Computed values

We ran DFT (PBEsol) on the (010) surface of Ta2NbCN2 (Amm2) (9.2 Å film) and found that its vacuum work function is 4.55 eV.
When a Re-for-Mo substitution in a sheet of moly disulfide (1/12 substitution) is calculated with DFT (r2SCAN), the vacuum work function is 4.27 eV.
When the (100) surface of ZrTiSi2 (Pmn21) (5.6 Å film) is calculated with rev-vdW-DF2, the vacuum work function is 4.12 eV.
We ran WC on the (11-20) surface of MnZnO2 (P-6m2) (5.3 Å film) (remark: not the ground state) and found that its vacuum work function is 3.25 eV.